Computed values

amorphous InGaZnO4 with a low mass density of 5.53 g cm⁻³, O atom (bonded to 1 In and 2 Ga; 3.63 Å from the defect) at an O vacancy holding two H (charge 0; as two H on metals; the missing O was bonded to 2 In, 1 Ga and 1 Zn; nearest metals Ga at 1.7 Å, Zn at 2.1 Å, In at 2.5 Å, In at 2.8 Å and Ga at 2.9 Å); LAK on r2SCAN geometries (remark: such values missed their lab check; a learned potential made the glass); ¹⁷O quadrupole coupling C_Q (eQV_zz/h) 5.19 MHz